{"formula": "CaF2", "sg": "Fm-3m", "case": "Al on Ca's site", "xc": "HSE06", "closest aluminum–fluorine distance, charge state +1 [Å]": 1.74, "Al off-site displacement, q = +1 [Å]": 0.07}
{"formula": "rutile MgF2", "sg": "P42/mnm", "case": "interstitial Al", "xc": "DD-RSH-CAM", "remark": "this charge state isn't settled", "closest aluminum–fluorine distance, charge state +3 [Å]": 1.72, "closest aluminum–fluorine distance, charge state +1 [Å]": 1.78}